Calculated properties

Formula & Symmetry & Method & Volume [Å³ per atom] \\
\hline
V$_{2}$O & P$\bar{3}$m1 & vdW-DF2 & 11.2 \\
Mo$_{3}$W$_{4}$ & R3m & DFT (LDA) & 15.3 \\